Calculations on one He atom in a-As2Se3 (diffusion bottleneck in a single cell, its center 1.68 Å from the closest atom of the guest-free glass, closest contact d(He–As) = 2.70 Å) with r2SCAN+rVV10 (remark: a learned potential made the glass; a lower path may be missing) yield a length of the diffusive jump over the energy barrier of 5.9 Å, a maximum net displacement of a glass atom in the jump over the barrier of 0.7 Å, a single-hop migration barrier from the shallower site (coarser settings) of 0.25 eV and a single-hop migration barrier from the deeper site (coarser settings) of 0.40 eV.